First-principles data

Ag$_{4}$Li$_{2}$PbZn in #166, ε$_{biax}$ = -3.6% in the (0001) plane by rSCAN -> electronic density of states near the Fermi level (within about 0.2 eV) 0.279 states/eV per atom
ordered Si$_{3.5}$Ge$_{1.5}$C$_{2}$ in #8, uniaxial ε_[001] = +3%, ε$_{⊥}$ = 0 by GGA-PBE -> ⟨d$_{NN}$⟩ 2.038 Å, min. Si–1NN distance 1.918 Å, longest Si–neighbour distance in the first coordination sphere 2.056 Å
perovskite CaMnO$_{3}$ in #62, ↑↓↑↓ spin stacking of (001) planes by r2SCAN meta-GGA -> magnetization M 0.00 μB per atom
NbO$_{4}$W in #119 by GGA-PBEsol -> electronic density of states near the Fermi level (within about 0.2 eV) 0.223 states/eV per atom
ferroelectric LiO$_{3}$Ta in #161, ε$_{biax}$ = +1% in the (0001) plane by GGA-PBE (remark: doubtful) -> harmonic average of the effective mass of holes over crystal directions 2.090 m0
ordered Zr$_{0.5}$Ti$_{0.5}$Se$_{2}$ in #115 by GGA-PBE (remark: doubtful: the gap is so narrow that the bands may be crossed or inverted) -> calculated lowest direct bandgap 0.104 eV
Cs2PbSe3 in C2/m by DFT-LDA -> volume per atom 37.6 Å³/atom
N$_{4}$Zr$_{3}$ in #220 by GGA-PBE (remark: doubtful: it includes the strain energy of another functional's geometry) -> formation energy from the elements -1.36 eV/atom
α-GeSe by rev-vdW-DF2 -> Voigt–Reuss–Hill shear modulus 18.52 GPa, VRH-averaged elastic modulus E 45.39 GPa, Poisson's ratio (Voigt–Reuss–Hill average) 0.225
WMoO6 in P4mm by PET-OMAD-S (machine-learned potential) -> volume per atom 13.9 Å³/atom
HfSSe in #156, ε$_{biax}$ = -0.5% in the (0001) plane by B3PW91 -> calculated band gap 1.73 eV
ordered Cd$_{0.5}$Mg$_{0.5}$Se$_{0.5}$Te$_{0.5}$ in #123, using the HgMgSeTe cell parameters by r2SCAN meta-GGA -> electronic density of states near the Fermi level (within about 0.2 eV) 0.101 states/eV per atom
O$_{4}$ScTa in #36 by GGA-PBE (remark: doubtful: it includes the strain energy of another functional's geometry) -> formation energy from the elements -3.06 eV/atom
S$_{8}$SnTi$_{2}$W in #12 by PET-MAD-S 1.6 (machine-learned potential) -> Voigt–Reuss–Hill shear modulus 29.49 GPa, VRH-averaged elastic modulus E 71.03 GPa
Mo$_{2}$N$_{7}$W$_{5}$ in #187 by MACE-MPA-0 (machine-learned potential) -> volume per atom 9.9 Å³/atom
HfNbO₄ in P2₁, no. 4 by GGA-PBE -> calculated band gap 0.00 eV
Hf1 Mo1 Se6 Zr1, 2D slab by MACE-MPA-0 (machine-learned potential) -> formation energy from the elements -1.02 eV/atom
ZrTi3Si4 in Pmm2 by GGA-PBE -> electronic density of states near the Fermi level (within about 0.2 eV) 0.479 states/eV per atom
Al$_{3}$Ni$_{3}$TiW in #160 by SevenNet-l3i5 (machine-learned potential) -> lowest zone-center optical phonon frequency (negative if imaginary) 74.10 cm⁻¹
CuAu-ordered In$_{0.5}$Ga$_{0.5}$P in #115 by GGA-PBEsol -> volume per atom 22.6 Å³/atom
FeNi in #25 by DFT-LDA -> formation energy from the elements 0.00 eV/atom
TiMoTe4 in C2/m, -1% uniaxial strain along [010] by DFT-LDA -> electronic density of states near the Fermi level (within about 0.4 eV) 0.733 states/eV per atom
ordered Ti$_{1.5}$Zr$_{1.5}$C$_{2}$ in #156 by r2SCAN meta-GGA -> volume per atom 14.1 Å³/atom
CN$_{2}$Ti$_{3}$ in #164, ε$_{biax}$ = +1.5% in the (11$\bar{2}$0) plane by GFN1-xTB (tight binding) -> volume per atom 9.6 Å³/atom
CO$_{2}$V$_{2}$, sheet by GGA-PBEsol -> electronic density of states near the Fermi level (within about 0.2 eV) 0.322 states/eV per atom
In$_{2}$O$_{3}$ in #114 by GGA-PBEsol -> volumetric mass density 6.013 g/cm3, ⟨d$_{NN}$⟩ 2.077 Å, unit cell dimension a 7.321 Å, unit-cell parameter c 5.723 Å, In-site bond length averaged over the 5 nearest neighbours 2.135 Å; vs observed: In2O3 (cubic, Ia-3): density = 7.117 g/cm³
Cu$_{2}$HgS$_{4}$Sn in #31 by GGA-PBE -> volumetric mass density 5.421 g/cm3, ⟨d$_{NN}$⟩ 2.373 Å, unit cell dimension a 7.936 Å, length of lattice vector b 6.817 Å, unit-cell parameter c 6.507 Å, shortest Hg nearest-neighbor distance 2.595 Å; vs observed: Cu2HgS4Sn (tetragonal, I-42m): density = 5.66 g/cm³ (from X-ray cell)
ordered Hg$_{0.8}$Zn$_{0.2}$Te in #119, +2.25% equibiaxial strain in (110), other strain components zero by AM05 -> calculated band gap 0.00 eV
Al$_{2}$Bi$_{5}$LaO$_{12}$ in #8 by mBJ (remark: doubtful) -> harmonic average of the effective mass of holes over crystal directions 2.598 m0
AuPd in #166, ε$_{biax}$ = +0.75% in the (10$\bar{1}$0) plane by GGA-PBEsol -> lattice strain Δd/d$_{0}$ of the (10$\bar{1}$0) planes -0.846 %
ThGa in Cmcm by GGA-PBEsol -> electronic density of states near the Fermi level (within about 0.2 eV) 0.880 states/eV per atom, average v$_{F}$ 3.832 10⁵ m/s, Voigt–Reuss–Hill shear modulus 44.30 GPa, VRH-averaged elastic modulus E 113.2 GPa, Poisson's ratio (Voigt–Reuss–Hill average) 0.277, polycrystalline longitudinal sound velocity 3.767 km s⁻¹
Ba2ZrSnO6 in P4/mmm by GGA-PBEsol (remark: doubtful: it includes the strain energy of another functional's geometry) -> formation energy from the elements -2.92 eV/atom